First-principles data

[r2SCAN+rVV10] porous OSG (SiCOH) with CH3/Si = 2/3 (Si27C18O45H54 cell), reaction Si-CH3 + HF → Si-F + CH4 of one molecule with one Si-CH3 bond, at one 1.84 Å bond picked as typical, with the attacked Si bonded to 3 O and 1 C, and the leaving C to 3 H and 1 Si at angles of 110°, 111° and 112° to the bond, with the molecule beside it, before it reacts (remark: the glass is a bond-switching model): distance from the attacked Si to the leaving C = 1.84 Å, distance from the attacked Si to the molecule's F = 4.46 Å, distance from the molecule's F to the transferred H = 0.95 Å, distance from the leaving C to the transferred H = 4.54 Å
[r2SCAN+rVV10] amorphous SiCN:H dielectric whose H atomic fraction is 39% (represented by Si36N22C28H54), reaction Si-C + CH3OH → Si-OCH3 + H-C of one molecule with one Si-C bond, at one 1.92 Å bond picked for a low transition state, with the attacked Si bonded to 2 N and 2 C, and the leaving C to 1 H and 3 Si at angles of 93°, 102° and 146° to the bond, with the molecule beside it, before it reacts (remark: the glass is a bond-switching model): distance from the attacked Si to the leaving C = 1.92 Å, distance from the attacked Si to the molecule's O = 3.59 Å, distance from the molecule's O to the transferred H = 0.97 Å, distance from the leaving C to the transferred H = 3.93 Å
[r2SCAN+rVV10] hydrogenated amorphous silicon carbide (a-SiC:H, 42 at.% H, Si40C44H60 cell), reaction Si-C + NH3 → Si-NH2 + H-C of one molecule with one Si-C bond, at one 1.88 Å bond picked as typical, with the attacked Si bonded to 4 C, and the leaving C to 2 H and 2 Si at angles of 107°, 108° and 111° to the bond, in the product (remark: the glass is a bond-switching model): distance from the attacked Si to the leaving C = 3.28 Å, distance from the attacked Si to the molecule's N = 1.73 Å, distance from the molecule's N to the transferred H = 2.52 Å, distance from the leaving C to the transferred H = 1.09 Å
[r2SCAN+rVV10] organosilicate glass (SiCOH) with one methyl group to each Si (modelled as Si22C22O33H66), reaction Si-CH3 + HCl → Si-Cl + CH4 of one molecule with one Si-CH3 bond, at one 1.84 Å bond picked as typical, with the attacked Si bonded to 3 O and 1 C, and the leaving C to 3 H and 1 Si at angles of 109°, 112° and 112° to the bond, with the molecule beside it, before it reacts (remark: the glass is a bond-switching model): distance from the attacked Si to the leaving C = 1.84 Å, distance from the attacked Si to the molecule's Cl = 5.96 Å, distance from the molecule's Cl to the transferred H = 1.31 Å, distance from the leaving C to the transferred H = 5.32 Å
[r2SCAN+rVV10] amorphous SiCN:H dielectric whose H atomic fraction is 21% (represented by Si46N32C26H28), reaction Si-C + H2O → Si-OH + H-C of one molecule with one Si-C bond, at one 2.08 Å bond picked as typical, with the attacked Si bonded to 1 H, 1 N and 2 C, and the leaving C to 1 H and 3 Si at angles of 93°, 120° and 138° to the bond, in the product (remark: the glass is a bond-switching model; other bonds change too): distance from the attacked Si to the leaving C = 3.57 Å, distance from the attacked Si to the molecule's O = 1.63 Å, distance from the molecule's O to the transferred H = 2.39 Å, distance from the leaving C to the transferred H = 1.09 Å
[r2SCAN+rVV10] Si32C16O48H32 supercell representing OSG (SiCOH) with one CH2 bridge per three oxygen bridges, reaction Si-C + HCl → Si-Cl + H-C of one molecule with one Si-C bond, at one 1.85 Å bond picked as typical, with the attacked Si bonded to 2 O and 2 C, and the leaving C to 2 H and 2 Si at angles of 110°, 110° and 111° to the bond, in the product (remark: the glass is a bond-switching model): distance from the attacked Si to the leaving C = 3.67 Å, distance from the attacked Si to the molecule's Cl = 2.04 Å, distance from the molecule's Cl to the transferred H = 2.43 Å, distance from the leaving C to the transferred H = 1.08 Å
[r2SCAN+rVV10] Si40O40N18C10H14 model of amorphous SiOCN with 11 at.% hydrogen, reaction Si-C + H2 → Si-H + H-C of one molecule with one Si-C bond, at one 1.98 Å bond picked for a low product, with the attacked Si bonded to 3 O and 1 C, and the leaving C to 2 H and 2 Si at angles of 101°, 102° and 140° to the bond, in the product (remark: the glass is a bond-switching model): distance from the attacked Si to the leaving C = 4.11 Å, distance from the attacked Si to the molecule's attacking H = 1.46 Å, distance from the molecule's attacking H to the transferred H = 1.88 Å, distance from the leaving C to the transferred H = 1.09 Å